BiLa3O7 (Cmcm), (001)-oriented surface | r2SCAN | surface energy 1.0 J/m²
HIK2S (P21/m) | r²SCAN+rVV10 | calculated least direct gap 4.11 eV
Pr3Mo2N6 (Immm), no spin | r2SCAN | formation energy -1.2 eV per atom
InNV2 (P63/mmc) | PBEsol | volume 13 Å³ per atom
Co6Fe (C2/m), (11-2)-oriented surface | r2SCAN | work function 4.9 eV
aluminum nitride | the study of doping limits (r²SCAN, against HSE06's band edges) | n-type doping limit below the conduction-band bottom -0.21 eV | p-type doping limit above the valence-band top 0.23 eV | higher doping limit 0.23 eV
As16Be7MgSn8 (I-4) | r²SCANh | magnetic moment 0.0 μB per atom
hafnium oxide (Pca21), As_i center | the study of a defect (r²SCAN, against HSE06's band edges) | defect's formation energy in mid-gap, under the growth that favours it 7.03 eV | interstitial's formation energy in mid-gap, from its element 7.03 eV
Ag17Pt9Sb (R3m) | r2SCAN | shear modulus 42 GPa | Young's modulus 116 GPa
CaZn2N2 (P-3m1) | r2SCAN | electronic permittivity by r2SCAN 6.98
C3Hf2Mo (P-3m1) | LDA | bulk modulus 300 GPa
AgCdCuSiTe4 (I-4), In_Si center | a hydrogen-like model (on r²SCAN+rVV10's band mass) (remark: a hydrogen-like estimate) | defect's acceptor level, above the valence-band top 0.04 eV | defect's deepest level, from the nearer band edge 0.04 eV
tristrontium silicate (I4/mcm) | r2SCAN | bulk modulus 95 GPa
Hf2Ag (I4/mmm) | PBEsol | magnetic moment 0.0 μB per atom
FeO6Sr2Ta (P21/c) | r²SCAN+U | density 6.73 g/cm³ | energy above competing phases -48 meV/atom
B3V (C2/m) | r2SCAN | density 4.49 g/cm³ | energy above competing phases 35 meV/atom | cohesive energy 6.36 eV/atom | states at Fermi level 0.18 per eV per atom
PbSn3 (P-4m2) | r2SCAN | density 6.32 g/cm³ | energy above competing phases 69 meV/atom | cohesive energy 3.08 eV/atom | states at Fermi level 0.09 per eV per atom
Y3Pd5 (P-62m) | r2SCAN | bulk modulus 108 GPa
O3-NaO2Sc (R-3m) | r2SCAN | density 3.54 g/cm³ | energy above competing phases -194 meV/atom
germanium diselenide (Fdd2) | HSE06 | calculated least direct gap 2.53 eV; vs observed: GeSe2 (P21/c): band gap = 2.5 eV (crystalline)
Cd2Nb2O7 (Fd-3m) | r²SCAN+rVV10 | formation energy -2.4 eV per atom
CuS3Sb (P21/c) | r²SCAN+rVV10 | bulk modulus 32 GPa
indium nitride | r2SCAN | elongation of the equilibrium shape 1.23 | flatness of the equilibrium shape 1 | share of the equilibrium shape on its main form of face 37 % | mean surface energy of the equilibrium shape 1.61 J/m² | formation energy of a 5 nm particle 0.101 eV per atom | sphericity of the equilibrium shape 0.93
MgV2O5 (Cmcm) | r²SCAN+rVV10 | magnetic moment 0.0 μB per atom
La2PI2 (P-3m1) | vdW-DF3-opt2 | formation energy -1.6 eV per atom
Co5GeMn6 (P3m1), (11-20)-oriented surface, slab: large | RPBE | adsorption energy of C by RPBE 1.16 eV | adsorption energy of O by RPBE -1.07 eV | adsorption energy of C less that of O by RPBE 2.23 eV
Mn4O8Sr (I4/m) | r2SCAN | volume 11 Å³ per atom
Ba2InTe5Y (Cmc21) | r²SCAN+rVV10 | formation energy -1.6 eV per atom
CdCu2SSe3Sn (Cm), Ni_i center | r²SCAN, against HSE06's band edges | defect's donor level, below the conduction-band bottom 0.18 eV | defect's deepest level, from the nearer band edge 0.18 eV
tetragonal silicon disulfide (I-42d), Ta_Si center | r²SCAN, against HSE06's band edges | defect's donor level, below the conduction-band bottom 2.16 eV | defect's acceptor level, above the valence-band top 3.44 eV | defect's deepest level, from the nearer band edge 2.05 eV
Mg2Pt3Sn2 (R3m) | r2SCAN | volume 18 Å³ per atom
Mn7O14Si3 (P21) | r²SCAN+U | calculated least direct gap 1.04 eV